[DFT-r2SCAN] Sr3CrN3 (P63/m): ΔHf = -0.98 eV atom⁻¹